Task: estimate the transition-state theory on rev-vdW-DF2//r2SCAN+rVV10 (no better than guessing on published processes) result for the initial uptake of tricarbonyl(trimethylenemethane)ruthenium after the inhibitor acetic acid (100 Pa; a layer with a one-molecule gap in each cell wherever it stays) on clean (0001) surface of ruthenium in comparison with amorphous TiO₂ bearing 4.1 OH per square nanometer (partial pressure of the precursor: 10 Pa) (remark: this method missed its lab check on sticking probabilities; first steps on ideal surfaces, not a film's selectivity; one patch of a glass that a learned potential made; the limits are for a further step that takes 1 s or no time; this approach missed its lab check on selectivity; uptake on Ru(0001) is rough).
Answer: lower limit of log10 of the uptake rate on Ru(0001) over that on TiO2 (250 °C) -13.4, lower limit of log10 of the uptake rate on Ru(0001) over that on TiO2 (350 °C) -11.2, upper limit of log10 of the uptake rate on Ru(0001) over that on TiO2 (250 °C) -11.5 and upper limit of log10 of the uptake rate on Ru(0001) over that on TiO2 (350 °C) -7.6